| crystal | space group | system | method | remark | result |
|---|---|---|---|---|---|
| KAlSe2 | C2, no. 5 | - | DFT-r2SCAN | - | lowest optical phonon at the zone centre (negative if imaginary) 28.53 cm⁻¹; mean electronic relative permittivity 3.294; long-wavelength refractive index (mean over directions) 1.815 |
| CaZn2Bi2 | C2/m, no. 12 | - | DFT-HSE06 | - | volume 27.7 Å³ per atom |
| Zr2N2Te | P6_3/mmc, no. 194 | biaxial ε∥ = +1%, (0001) plane | DFT-PBEsol | - | density of states within about 0.2 eV of the Fermi level 0.116 states/eV per atom; energy relative to the unstrained cell 2.981 meV/atom; mean in-plane stress, positive in tension 2.857 GPa |
| V3GaO6 | R3, no. 146 | lattice fixed to that of ScV3O6 | DFT-HSE06 | doubtful | calculated band gap 2.01 eV |
| K2WO4 | I-42m, no. 121 | - | DFT-PBEsol | - | lowest optical phonon at the zone centre (negative if imaginary) 70.36 cm⁻¹; mean electronic relative permittivity 2.108; long-wavelength refractive index (mean over directions) 1.452; birefringence (extraordinary less ordinary index) 0.007 |
| Sr2MnO3 | Immm, no. 71 | - | DFT-PBEsol | - | density of states within about 0.2 eV of the Fermi level 0.181 states/eV per atom; spin polarisation near the Fermi level -21.15 %; largest spin moment on one atom 2.722 μB |
| TiAuIn | F-43m, no. 216 | - | PET-OMAD-S (machine-learned potential) | - | lowest optical phonon at the zone centre (negative if imaginary) 171.6 cm⁻¹; mean lattice thermal conductivity at 300 K 14.85 W/(m K); mean lattice thermal conductivity at 300 K with a single isotope of each element 14.90 W/(m K) |
| Li2AcBSe2S2 | Fmm2, no. 42 | - | AK13 | - | mean electron effective mass 0.53 electron masses |
| V4GaSi | P4/mmm, no. 123 | - | DFT-HSE06 | - | volume 13.1 Å³ per atom |
| HfZr2Rh6Ga3 | Immm, no. 71 | - | SevenNet-0 (machine-learned potential) | - | volume 15.9 Å³ per atom |
| L12 TaIr3 | Pm-3m | - | DFT-PBEsol | - | density of states within about 0.2 eV of the Fermi level 0.368 states/eV per atom; mean Fermi velocity 6.056 10⁵ m/s; Drude plasma energy (mean over directions) 5.400 eV; resistivity times mean free path, ρλ (mean over directions) 13.09 10⁻¹⁶ Ω m² |
| CdCu6In | P-6m2, no. 187 | - | DFT-PBEsol | - | lowest optical phonon at the zone centre (negative if imaginary) 77.84 cm⁻¹; resistivity from phonons at 300 K (in the basal plane) 6.098 μΩ cm; resistivity from phonons at 300 K (along c) 4.022 μΩ cm; electron-phonon coupling constant λ 0.266; electrons' mean free path at 300 K 18.80 nm |